[DD-PBE0 on HSE06 geometries] HfZrO4 (space group Pc), Al on Hf's site next to Ga on Hf's site, polar orthorhombic phase, Hf and Zr in alternate (001) planes, charge -1, spin 1/2, about C1 symmetry (remark: this charge is never the stable one): total aluminum spin population = -0.01 electrons, total gallium spin population = 0.00 electrons, total hafnium spin population = 0.00 electrons, total oxygen spin population = 1.02 electrons, total zirconium spin population = -0.01 electrons
[B3LYP-D4/C-PCM] solution-phase oxidation by HO2⁻ of the Si–Ge linkage in SiF3–Ge(SiH3)3 (a cluster mimicking SiGe, with water as solvent), 3 further explicit waters, etchant at 1 mol/L, multistep oxidation (remark: this method missed its lab check; ωB97M-V's barriers for Ge and SiGe are far above those from measured etch rates): rise in G at 25 °C evaluated between the same two points as the ωB97M-V barrier = 18.5 kJ mol⁻¹
[r2SCAN] alpha-beryllia, boron-fluorine pair (B_{Be}–F_{O}), charge +1, Cs symmetry, atom: the defect's F, with 3 Be as neighbours: ωE (stiffest axis, all other atoms clamped) = 429 cm^-1, middle principal Einstein frequency of the atom with the rest of the lattice held fixed = 412 cm^-1, lowest principal Einstein frequency of the atom with the rest of the lattice held fixed = 401 cm^-1
[HSE06 ΔSCF] Si2N2O layer on the (001) surface of silicon, O atom (bonded to 2 Si at 1.65 to 1.66 Å with an angle of 131°; 0.7 Å from the defect's centre; 3.3 Å into the amorphous Si2N2O from the interface) at an N vacancy (charge 0; spin moment 1 μB; 2.7 Å into the amorphous Si2N2O from the interface) in a stack (remark: atoms' shifts narrowly missed their lab check; one small model of the interface; the mean of any spin-split line; atoms move off their sites): ΔEB(O 1s) referenced to the average line position inside the a-Si2N2O layer without the defect = 0.03 eV
[ωB97M-V//ωB97X-D3(BJ)] gaseous Cr(C2H4)(CO)4⁺, cation of: tetracarbonyl(ethylene)chromium (remark: a ground state's spin is unsure): 2S+1 (ground state) = 4
[r2SCAN] amorphous In-Zn mixed oxide with a molar In-to-Zn ratio of 5:1, O atom (bonded to 3 In; 3.23 Å from the defect) at an O vacancy holding two H (charge 0; as two H on metals; the missing O was bonded to 3 In; nearest metals In at 1.8 Å, In at 2.2 Å, In at 2.3 Å, In at 3.1 Å and In at 3.3 Å) (remark: not checked against measurements; a learned potential made the glass; includes a lasting rearrangement of the glass; with the core hole its sign may differ): initial-state O 1s core-level binding energy shift relative to the O average in the defect-free film = -0.14 eV, O 1s binding energy shift in the initial-state approximation, relative to the same atom without the defect = 0.18 eV
[r2SCAN] interstitial H in amorphous In-Ga-Mg oxide (In:Ga:Mg = 1:1:1), charge -1, as a hydroxyl whose O is bonded to Mg at 2.07 Å, Mg at 2.08 Å, In at 2.27 Å, with the next O 1.8 Å from H (remark: a learned potential made the glass; this method's wavenumbers just missed their lab check): harmonic O-H stretching frequency = 3375 cm^-1, r(O–H) = 0.980 angstrom, H Bader charge = 0.58 e
[LAK ΔSCF on r2SCAN geometries] amorphous In-Ga mixed oxide with a molar In-to-Ga ratio of 1:1, In atom (neighbours O at 2.07, 2.07, 2.10 and 2.19 Å; H at 1.90 Å; nearest metal Ga at 3.29 Å; 1.9 Å from the defect) at an O vacancy holding two H (charge 0; as two H on metals; the missing O was bonded to 3 In and 1 Ga; nearest metals In at 1.9 Å, In at 2.1 Å, Ga at 2.4 Å, In at 2.5 Å and In at 3.9 Å) (remark: not checked against measurements; a learned potential made the glass): In 3d core-level binding energy shift relative to the In average in the defect-free film = 0.07 eV
[r2SCAN] scandium trialuminide (Al3Sc) (space group Pm-3m), L12 structure, in compression along [110], other stresses relaxed: effective elastic modulus of the slowest sound wave at a compressive strain of 12% = 40.2 GPa, effective elastic modulus of the slowest sound wave at a compressive strain of 16% = 12.5 GPa
[r2SCAN] β-gallia, nitrogen-titanium pair (N_{O}–Ti_{Ga}), charge 0, on the O site with 3 Ga at 1.84 to 1.94 Å and the Ga site with 6 O at 1.94 to 2.07 Å (remark: such values missed their lab check, which had only other elements): mean initial-state Ga 2p binding energy shift of 2 atoms at 2.5 Å from the defect centre, relative to the pristine crystal = -0.19 eV, initial-state Ga 2p core-level shift ΔEB with respect to the perfect crystal for the atom at 3.2 Å from the defect centre = 0.13 eV, mean initial-state Ga 2p binding energy shift of 2 atoms at 3.3 Å from the defect centre, relative to the pristine crystal = 0.15 eV
[rev-vdW-DF2] α-cristobalite SiO2(101) slab bearing 4.9 single silanols (≡Si-OH) per square nanometer of surface, band of the rock of CH3 bonded to N (mixed with the antisymmetric N-C stretch of CH3 bonded to N; the 3rd highest in wavenumber of 3 such; 6 modes per cell) at the reacting site after the step Ge-O-H* + Hf(NMe2)4 → Ge-O-Hf(NMe2)3* + HNMe2 (earlier: GeCl4 binds at O-H and loses Cl as HCl, then H2O replaces the grafted group's Cl with OH, releasing HCl (three times)), 1.6 nm² cell (remark: not checked against measurements; the product may have lower forms): IIR per cell (E ⊥ surface) = 3.9 km/mol
[r2SCAN on HSE06 geometries] θ-Al2O3 (space group C2/m), Hf on Al's site next to Si on Al's site, charge -1, spin 1/2, on the Al site with 4 O at a mean 1.77 Å and the Al site with 6 O at a mean 1.93 Å, about Cs symmetry, nucleus: O with 3 Al at 1.78 to 1.82 Å, 3.31 Å from the atom with the most spin (remark: in a test radical the isotropic part was over 25% off the all-electron value): ¹⁷O A_iso = -110 MHz, axial component of the ¹⁷O hyperfine tensor, (A∥ − A_iso)/2 = -11.1 MHz
[PBEsol] isolated Na adatom on a 1T-SnS2 monolayer (remark: the same calculation in r2SCAN+rVV10 missed its lab check on metal adatoms): adatom binding energy relative to the free atom (negative = bound) = -2.454 eV
[LDA on PBEsol geometries] TiAl2 (space group Cmmm), chemical (antisite) disorder, long-range order parameter -0.01, where 1 is ordered and 0 random, begun with parallel moments (remark: relaxed without spin): Fermi-level DOS per atom = 0.76 states/(eV atom), E − E_perfect per atom = 0.217 eV atom⁻¹
[finite-field PBEsol] hydroxylated monoclinic HfO2(-111), with 2.3 terminal OH and 2.3 bridging OH per nm², those unreacted O-H bonds that were held in place (3 per cell) around the step O-H* + MoO2Cl2 → O-MoO2Cl* + HCl, 1.3 nm² cell (remark: not checked against measurements; each bond is taken as a local mode): total IR absorption intensity of these bonds' stretches in the step's initial state (E-field along the surface normal) = 62 km/mol
[r2SCAN on r2SCAN+rVV10 geometries] glassy Nb2O5, reaction Nb-O + CH3OH → Nb-OCH3 + H-O of one molecule with one Nb-O bond, at one 1.83 Å bond picked as typical, with the attacked Nb bonded to 5 O, and the leaving O to 2 Nb at an angle of 136° to the bond (remark: the same calculation in r2SCAN+rVV10 missed its lab check on reaction energies; a learned potential made the glass; other bonds change too; the search is unsure in glasses with a metal; the attacked bond doesn't fully break; includes a lasting rearrangement of the glass; the search may have missed a lower form): overall reaction energy from the free gas molecule and guest-free glass to the product (negative if downhill) = 0.32 eV
[ωB97M-V//ωB97X-D3(BJ)] the gas-phase protolysis Zr(CH3O)2Cl2 + CH3OH → Zr(CH3O)3Cl + HCl: Eckart tunnelling correction κ for the highest-energy TS at 100 °C = 1, Eckart tunnelling correction κ for the highest-energy TS at 200 °C = 1, Eckart tunnelling correction κ for the highest-energy TS at 300 °C = 1, Eckart tunnelling correction κ for the highest-energy TS at 400 °C = 1
[rev-vdW-DF2] AbA CaC AbA BcB CaC AbA-stacked 6-layer WSe2, sites lettered from the bottom, anions in capitals (remark: not checked against measurements): E_VBM − E_vac (top side) = -5.168 eV, conduction band minimum relative to the top vacuum level = -4.189 eV
[r2SCAN] titanium (Ti) (space group P63/mmc), bismuth diffusing by the vacancy mechanism, on Ti's site, paired with a vacancy of Ti: μ(Bi) in the lowest-energy state = 0 μB, relaxation volume in the lowest-energy state = 0.4 Å^3, shortest Bi-Ti distance in the lowest-energy state = 2.90 angstrom
[ωB97X-D3(BJ)] transition-state structure of the silylation Hf(N(CH3)2)4 + SiH2Cl2 = Hf(N(CH3)2)3(SiHCl2) + HN(CH3)2 in the gas phase, singlet path, step 2 of 2: modulus of the imaginary frequency ω‡ = 40 cm^-1, r(Hf–Cl) for the extra bond linking the two reactants = 2.63 angstrom, Mayer bond order of the additional Hf–Cl bond between the two reactants = 0.45, Hirshfeld partial charge summed over the first reactant's atoms = 0.20 e
[LDA] ZrO2:La,W (12.5 and 6.25 cat%, respectively) in the monoclinic P21/c phase, stress-free, one quasi-random Zr26La4W2O64 cell (remark: not checked against measurements; the monoclinic phase is strongly distorted): calculated Eg (counting any defect levels) = 2.69 eV
[transition-state theory with Eckart tunneling on ωB97M-V//ωB97X-D3(BJ)] gas-phase abstraction Sc(Me-amd)Cp2 + CH3 → Sc(CH3NC(CH3)NCH2)Cp2 + CH4, Me-amd: N,N'-dimethylacetamidinate (remark: not checked against measurements): log10 of the bimolecular rate constant in cm³/(molecule·s) at 100 °C (high-pressure limit) = -18.0, log10 of the bimolecular rate constant in cm³/(molecule·s) at 200 °C (high-pressure limit) = -17.2, log10 of the bimolecular rate constant in cm³/(molecule·s) at 300 °C (high-pressure limit) = -16.7, log10 of the bimolecular rate constant in cm³/(molecule·s) at 400 °C (high-pressure limit) = -16.2
[LDA] a bilayer of PtSSe (S-Pt-Se from the bottom) on ZrS2 in AbC BcA stacking, sites lettered from the bottom, anions in capitals, strained to a common lattice (remark: not checked against measurements): interlayer sliding energy measured from the AbC AbC registry = 52.05 meV per unit cell, distance from the top atomic plane of the lower layer to the bottom atomic plane of the upper layer = 2.864 angstrom, potential step ΔV (upper minus lower vacuum) = 697.9 mV, in-plane rigid-layer mode frequency = 12.9 cm^-1, rigid-layer breathing mode frequency = 34.8 cm^-1
[r2SCAN+rVV10] H-covered Si(110) surface, apart from the reacting sites, reaction CH3* + H* → CH4(g) (recombinative desorption) at two top atoms that face each other across a trough (Si-CH3 and Si-H), 1.25 nm² cell (remark: this method missed its lab check on barriers): Ea (relative to the path's starting point) = 2.96 eV, reverse activation barrier measured from the adsorbed final state = 1.06 eV
[HSE06] monoclinic ZrO2 (space group P21/c), Cl on O's site next to interstitial F, in its lowest form at each charge (remark: not checked against measurements): (+2/0) charge transition level above the VBM at -1.5% hydrostatic volume change = 1.421 eV, (+2/0) charge transition level above the VBM at +1.5% hydrostatic volume change = 1.577 eV, defect level E(+2/0) − Ev, (001) biaxial strain of -2% = 1.701 eV, defect level E(+2/0) − Ev, (001) biaxial strain of +2% = 1.436 eV, (+2/0) charge transition level above the VBM at -1% strain under uniaxial stress along [100] = 1.468 eV, (+2/0) charge transition level above the VBM at +1% strain under uniaxial stress along [100] = 1.527 eV
[CCSD(T)//ωB97X-D3(BJ)] TaHCl4 + AlH3 → TaH2Cl3 + AlH2Cl (gas-phase ligand exchange) (remark: not checked against measurements): enthalpy of reaction at 298 K = -18.6 kJ mol⁻¹
[ωB97M-V/SMD//B3LYP-D4 with 12 explicit outer waters] solution equilibrium C4H6O5 ⇄ C4H5O5⁻ + H⁺ (solvent: water), ligand, in any protonation state: L-malate (remark: the method's mean absolute error on like measurements is 1.1 log units): negative base-10 logarithm of the acid dissociation constant at 25 °C = 5.4, standard reaction free energy ΔG° at 25 °C = 30.9 kJ mol⁻¹
[RPBE//r2SCAN+rVV10] bare Si0.5Ge0.5(100), with buckled dimers (p(2×2)), etch step (*Ge)2(*SiCl)GeCl → the surface without it + GeCl2(g) (GeCl2 leaving, with its neighbour's Cl; once the site has reacted with 1 Cl2), 1.22 nm² cell (remark: not checked against measurements; one random arrangement of the alloy; other bonds change too): reaction energy (to the separated products, at the best site found) = 3.12 eV
[r2SCAN molecular dynamics] OH-bearing amorphous InGaZnO4 in reconstructed form, with HF added at 3.4 per nm², recoil ejection of Zn from the surface, kick along the outward normal to the Zn atom, which has 3 Zn-O and 1 Zn-F bonds to the surface and lies 1.29 Å below the highest atom, 1.16 nm² cell at 0 K, one trajectory after a recoil of 10.38 eV, the departing fragment being the kicked atoms with any ligands that hung on them, less any that have broken away (remark: may be off, as the trajectory didn't conserve energy well; a learned potential made the glass): rise of the leaving fragment at t = 10.3 fs = 0.56 angstrom, rise of the leaving fragment at t = 19.3 fs = 1.03 angstrom, rise of the leaving fragment at t = 29.8 fs = 1.54 angstrom, rise of the leaving fragment at t = 41.8 fs = 2.03 angstrom, rise of the leaving fragment at t = 58.3 fs = 2.53 angstrom, rise of the leaving fragment at t = 104.82 fs = 3.00 angstrom
[LAK on r2SCAN geometries] amorphous In-Zn mixed oxide with a molar In-to-Zn ratio of 2:1, O atom (of a hydroxyl; neighbours Zn at 1.98 Å (which has 4 O), In at 2.21 Å (3 O); H at 0.980 Å; 0.98 Å from the defect) at interstitial H (charge -1; as a hydroxyl; nearest metals Zn at 2.4 Å, In at 2.5 Å, Zn at 2.6 Å, In at 2.8 Å and In at 3.1 Å) (remark: such values missed their lab check; a learned potential made the glass; metals trap two of the electrons, and in HSE06 such forms are almost never as stable as charge +1; includes a lasting rearrangement of the glass): oxygen-17 quadrupolar coupling C_Q = -5.84 MHz, electric-field-gradient (EFG) asymmetry η = 0.65
[r2SCAN+rVV10] hydroxylated rutile SnO2(110), 4.7 OH_t and 4.7 OH_b per nm², O atom (in C2H3O2; bonded to C; accepting an H bond from O) of the adsorbed product of the step OH* + AcOH → OAc* + H2O, coverage 0.78 per nm² (remark: the product may have lower forms): O-C bond distance = 1.24 angstrom, length of the hydrogen bond accepted from oxygen, measured between H and the acceptor = 1.43 angstrom, height along the surface normal, measured from the adsorbate-free slab's topmost heavy atom = 1.2 angstrom
[r2SCAN on r2SCAN+rVV10 geometries] bare Ru(0001), surface Ru atom (bonded to 9 Ru, and to C of the adsorbate; level with the adsorbate-free surface's top heavy atom; one of 9 alike) beside the adsorbed product of the step AlMe2* → AlMe* + Me* (earlier: AlMe3 monomer dissociates at its bond to Me), coverage 0.99 per nm² (remark: one Me had left the Al atom beforehand, which the equation doesn't show; the product may have lower forms): Bader charge on Ru in the ground state = 0.07 e, final-state Bader charge of Ru, including the core-hole charge = -0.22 e, spread of initial-state Ru 3d5/2 binding-energy shifts over like sites (maximum minus minimum) = 0.12 eV